DFT results

According to r2SCAN meta-GGA, TaVW4 (P4/mmm) (remark: metallic, and in good metals electrons carry most of the heat) has a B/G of 2.34, a longitudinal wave speed cL of 5.07 km/s, a transverse sound velocity of 2.65 km/s, a mean sound velocity vm of 2.96 km/s, a θ_Debye of 352 K and a minimum lattice thermal conductivity of 0.92 W/m-K.
According to r2SCAN+U, Pb₂Mn₂CrO₉ (P1̄, #2) has a Nv at room temperature of 2.4e+20 cm⁻³, an E(VB) − E(VB−1) in the spin channel of the valence-band maximum of 0.26 eV and an energy distance to the opposite-spin VBM of 0.37 eV.
According to r2SCAN meta-GGA, Na₂PbV₂O₇ (R32, #155) has an electron effective mass in the ab plane of 6.7 m_e and a me*[001] of 4.2 m_e.
At the r2SCAN meta-GGA level, Ca3Al2Sn4 (C2/m) shows an absorption cross section per unit volume of a small sphere in water from 400 to 700 nm of 9.9 μm²/μm³ and an absorption cross section per unit volume of a small sphere in water from 700 to 1350 nm of 2.8 μm²/μm³.
At the r2SCAN meta-GGA level, Gd2YMg3AuGa2 (Amm2) shows an average partial charge on gadolinium by Bader partitioning of 1.35 e, an average partial charge on yttrium by Bader partitioning of 1.55 e, an average partial charge on magnesium by Bader partitioning of 1.38 e, an average partial charge on gold by Bader partitioning of -3.36 e and an average partial charge on gallium by Bader partitioning of -2.51 e.
According to r2SCAN meta-GGA, Sc₂ZnAl₂ (C2/m, #12) has a shear modulus of 43.1 GPa, an E-modulus of 110 GPa, a Poisson's ratio ν of 0.27, a D_calc of 3.64 g/cm³, a B of 77.8 GPa and a universal anisotropy index A^U of 2.3.
According to r2SCAN meta-GGA, Hf₄ZrTi₃ (Pmm2, #25) has a Fermi-level DOS projected onto Hf 5d orbitals (per eV per Hf atom) of 0.72, a Fermi-level DOS projected onto Zr 4d orbitals (per eV per Zr atom) of 0.70 and a Fermi-level DOS projected onto Ti 3d orbitals (per eV per Ti atom) of 0.99.
According to r2SCAN meta-GGA, Sr₃Zn₂Al₉ (Immm, #71) has an average partial charge on strontium by Bader partitioning of 1.25 e, an average partial charge on zinc by Bader partitioning of -0.75 e and an average partial charge on aluminum by Bader partitioning of -0.25 e.
At the r2SCAN meta-GGA level, Mn₂IrS₄ (P4₁22, #91) (remark: With all its spins parallel, the crystal lies 46 meV per spin above this order in r2SCAN, which is far more than in the model. So its spins don't follow the model, and none of these values can be relied on) shows a Curie-Weiss temperature θCW of -178 K.
According to r2SCAN meta-GGA, SrPdZn (P-6m2) has an absorption cross section per unit volume of a small sphere in water from 400 to 700 nm of 28 μm²/μm³ and an absorption cross section per unit volume of a small sphere in water from 700 to 1350 nm of 9.5 μm²/μm³.
According to r2SCAN+rVV10, K₂PaBr₂Cl₄ (I4/mmm, #139) has an E(VB) − E(VB−1) in the spin channel of the valence-band maximum of 2.81 eV and an energy distance to the opposite-spin VBM of 2.84 eV.
At the r2SCAN meta-GGA level, Rb₅Ni₂O₄ (P1̄, #2) shows an average partial charge on rubidium by Bader partitioning of 0.79 e, an average partial charge on nickel by Bader partitioning of 0.59 e and an average partial charge on oxygen by Bader partitioning of -1.29 e.